ScSbO4 [I-4], F substituting for O, 6.25% F / DFT (PBEsol) / net spin magnetic moment per cell 1 μ_B / max. atomic spin moment m_s 0.201 μ_B